DFT-r2SCAN predicts that GeSi2C3 [Cmc21] has a net magnetic moment μ of 0.00 μB/atom.